{"formula": "As2O3 (arsenious oxide)", "sg": "P6/mmm", "expt.": "As2O3 (phase not stated): density 3.87 g/cm³", "xc": "vdW-DF3-opt2", "D_calc [g/cm3]": 2.83}